Simulation summary

[r2SCAN+rVV10 shifted to the HSE06 gap] C10H8CdN2O2S2 (P21/c, no. 14): long-wavelength index of refraction = 1.97, clamped-ion dielectric permittivity ε(∞) = 3.88, refractive index n (λ = 589 nm) = 2.06, optical birefringence (λ → ∞) = 0.365, birefringence at 589 nm = 0.438, Abbe number = 13